HISS predicts that iridium at the gallium position in ZB GaAs (net spin 1 μB at charge +1 and 2 μB at charge 0) (remark: the spin is unsure; such values missed their lab check) has a full width at half maximum of the emission band at 0 K for electron capture at charge +1 of 0.12 eV and an emission FWHM at 0 K for hole capture in charge state 0 of 0.12 eV. HSE06 on r2SCAN geometries gives an O atom (bonded to 2 Ga and 1 Zn; 3.37 Å from the defect) at interstitial H (charge -1; as a hydroxyl; nearest metals Zn at 2.5 Å, Ga at 2.5 Å, Zn at 2.5 Å, Ga at 2.7 Å and Zn at 3.0 Å) in amorphous indium gallium zinc oxide with an atomic ratio of In:Ga:Zn = 1:3:6 (remark: such values missed their lab check; a learned potential made the glass; metals trap two of the electrons, and in HSE06 such forms are almost never as stable as charge +1; includes a lasting rearrangement of the glass) a ¹⁷O C_Q of 5.82 MHz. PBE0-D3(BJ) on r2SCAN+rVV10 geometries gives the reaction Na-O + HF → Na-F + H-O of one molecule with one Na-O bond in amorphous Na2Si2O5 (at one 2.24 Å bond picked as typical, with the attacked Na bonded to 5 O, and the leaving O to 1 Si and 4 Na at angles of 96°, 99°, 101° and 170° to the bond) (remark: the same calculation in r2SCAN+rVV10 missed its lab check on reaction energies; a learned potential made the glass; other bonds change too; the search is unsure in glasses with a metal; the molecule falls apart with no barrier; the attacked bond doesn't fully break) a ΔrE relative to the infinitely separated molecule and glass, negative if exoergic of -0.70 eV. r2SCAN+rVV10 gives a C atom (bonded to 3 H and Si) of intact adsorbed SiMe(NMe2)3 on bare Cu(111) (coverage 1.14 per nm²) a minimum C–H bond length of 1.09 Å, a length of the longest carbon–hydrogen bond of 1.10 Å, a d_C-Si of 1.85 Å and a vertical position with respect to the top non-H surface atom prior to adsorption of 3.2 Å. DD-r2SCAN gives tin at the indium position next to an indium vacancy defect in zinc-blende InP (F4̄3m) (in its lowest form at each charge) a relaxation volume ΔV_rel of the -2 charge state, Fermi energy at the valence band edge of -20.9 Å^3, a V_rel (q = -2, EF = CBM) of -49.0 Å^3, a min. slope of formation energy vs. (001) biaxial tensile strain across orientational variants of the defect, q = -2, EF = VBM of 78 meV/%, a max. slope of formation energy vs. (001) biaxial tensile strain across orientational variants of the defect, q = -2, EF = VBM of 88 meV/%, a rate of change of the formation energy with uniaxial-stress tensile strain along [110], q = -2, Fermi energy at the valence band edge, lowest value over orientations of 35 meV/% and a max. dE_f/dε over orientations (uniaxial stress ∥ [110], tensile ε > 0, q = -2, EF = E_VBM) of 44 meV/%. PBEsol on r2SCAN geometries gives Fe migration by the vacancy mechanism in RhAl (Pm-3m) (on Rh's site, paired with a vacancy of Rh) (remark: not checked against measurements) a binding energy of the solute–vacancy pair (positive values mean binding) of -0.08 eV. HSE gives C on O's site next to Mg on Al's site in alpha-Al2O3 (R-3c) (charge 0, spin 1/2, about C1 symmetry, nucleus: C with 1 O at 1.57 Å and 3 Al at 1.94 to 2.05 Å, part of the defect and with the most spin) a ¹³C hyperfine A-tensor eigenvalue closest to zero of -6.68 MHz, a ¹³C hyperfine principal value A2 (intermediate in magnitude) of -9.48 MHz, a ¹³C hyperfine tensor eigenvalue with the largest absolute value of 211 MHz and a core contribution to A_iso(¹³C) of -82.0 MHz. GGA-PBEsol gives the band of the rock of CH3 bonded to C (mixed with the C-C stretch of CH3 bonded to C; the 3rd highest in wavenumber of 3 such; 2 modes per cell) at the reacting site after the step O-SiMe3* + AlMe2(OiPr) → O-AlMe(OiPr)* + SiMe4 (earlier: SiMe3(NMe2) binds at O-H and loses NMe2 as HNMe2) on α-cristobalite SiO2(101) with 4.9 single silanols per nm² (1.6 nm² cell) (remark: not checked against measurements; the product may have lower forms; rough, from few k-points) an infrared band strength per cell, summed over the two in-plane axes of 0.9 km/mol. one-shot HSE06 on r2SCAN+rVV10 orbitals and geometries gives a free-standing ZrO₂ slab (parent phase: monoclinic P21/c, orientation: (001), cation layers: 6) (2×1 cell, bare, doped with 1 La for Zr and 1 interstitial H per 54 Å² cell, dopants in the second cation layer) (remark: the same calculation in r2SCAN+rVV10 missed its lab check) an energy of segregation from the slab's innermost layers (negative when energetically favourable) of -0.957 eV per La. ωB97M-V//ωB97X-D3(BJ) gives the gas-phase insertion pathway from RhCl₃ + SiHCl to Rh(SiHCl₂)Cl₂ (remark: this method missed its lab check on transition metals' reaction enthalpies; a ground state's spin is unsure) a molar reaction enthalpy ΔrH at T = 298 K of -372.4 kJ/mol, a ΔGr at 1 bar and 100 °C of -308.4 kJ/mol, a ΔGr at 1 bar and 200 °C of -290.6 kJ/mol, a ΔGr at 1 bar and 300 °C of -272.9 kJ/mol and a ΔGr at 1 bar and 400 °C of -255.3 kJ/mol. HSE06 ΔSCF on r2SCAN+rVV10 geometries gives a C atom (bonded to O and 2 C, and to O of the surface) of intact adsorbed hexafluoroacetylacetone (enol) on fluorinated monoclinic HfO₂(001) surface with 7.6 bridging F atoms per nm² (coverage 0.95 per nm²) (remark: its lab check passed, but had no case like this; one of several forms of this termination; the surface is metastable, as it has a lower form; at best metastable, as a reacted form is lower) a C 1s core-level binding energy (CLBE, from the surface's pre-adsorption vacuum level, aligned to one measured peak) of 294.95 eV. ωB97M-V/SMD//B3LYP-D4 predicts that IM2 in aqueous acid hydrolysis (H₃O⁺) of the Si–O bond of the SiO₂ model cluster SiF₃–OSi(OH)₃ (1 further explicit water, etchant at 1 mol/L, associative path; at this point: adduct) has a Wiberg index of the scissile Si–O bond to the leaving group of 0.30, an IAO partial charge of the central Si of 2.07 e and an IAO partial charge of the leaving oxygen atom of -0.83 e. PBEsol on HSE06 geometries predicts that boron at the silicon position next to yttrium at the hafnium position in hafnon (HfSiO₄) (charge -1, spin 1/2, about Cs symmetry, nucleus: Si with 4 O at 1.62 to 1.63 Å, 4.84 Å from the atom with the most spin) (remark: the isotropic part lacks core polarization) has a ²⁹Si a_iso of 1.45 MHz and an anisotropic HF interaction constant b for ²⁹Si (defined by A∥ = a + 2b) of -0.31 MHz. r2SCAN with a full core hole gives an O atom (of a hydroxyl; neighbours Zn at 2.06 Å (which has 4 O), Zn at 2.15 Å (4 O), In at 2.25 Å (6 O); H at 0.973 Å; 0.97 Å from the defect) at interstitial H (charge +1; as a hydroxyl; nearest metals Zn at 2.4 Å, Zn at 2.5 Å, In at 2.6 Å, Ga at 2.6 Å and Ga at 2.8 Å) in amorphous In-Ga-Zn oxide (In:Ga:Zn = 4:1:1) (1 eV broadening, energy scale calibrated to ZnO's measured peak) (remark: such values missed their lab check; a learned potential made the glass) an oxygen K-edge XAS onset (0.25 Mb cross-section threshold) of 533.64 eV, a center of gravity of the O K-edge absorption from 528 to 548 eV of 539.20 eV, an O K-edge XAS peak position (1st of 2 peaks) of 535.7 eV and an E_peak (O K-edge XAS, 2nd of 2 peaks) of 537.4 eV. ωB97X-D3(BJ) gives the gas-phase ligand exchange Cu(dmap)2 + AlCl3 → Cu(dmap)Cl + Al(dmap)Cl2 (dmap: 1-dimethylamino-2-propoxide) a length of the newly formed Cu–Cl bond in the first product of 2.14 Å, a Mayer bond order of the first product's new copper–chlorine bond of 0.95, a Hirshfeld partial charge on the Cu atom of the first product of 0.57 e, an interatomic distance R(Al-O) of the newly created bond in the second product of 1.73 Å, a Mayer bond order between the newly bonded Al and O atoms in the second product of 1.65 and a charge on the aluminum centre in the second product by Hirshfeld partitioning of 0.44 e. HSE gives gallium at the indium position next to fluorine at an interstitial site in bixbyite In₂O₃ (in its lowest form at each charge) (remark: not checked against measurements) a minimum principal component of the elastic dipole tensor, charge state -1, Fermi level at the valence band maximum (positive for expansion) of -5.2 eV, a P2 (principal elastic dipole components ordered P1 ≤ P2 ≤ P3, positive = expansive), q = -1, EF = E_VBM of -0.8 eV and a highest elastic dipole principal value for the defect with charge -1, Fermi level at the top of the valence band (expansion positive) of 1.4 eV.